Computed values

hybrid DFT (HSE06) predicts that Ca2CdO3 (P-3m1) has a calculated band gap of 3.92 eV. BSE on r²SCAN predicts that CuGa2AsS2 (I-4m2) has a S K-edge XLD of 0.11 Mb and a Bethe-Salpeter exciton binding energy Eb of the first S 1s absorption peak of -0.9 eV. DFT (r2SCAN) predicts that the (001) surface of Pd4Au3 (C2/m) has a surface energy σ of 1.60 J/m^2. DFT (r2SCAN) gives Pd16B3 (palladium boride) (C2/c) a shear modulus G of 44 GPa and a Young's modulus of 123 GPa.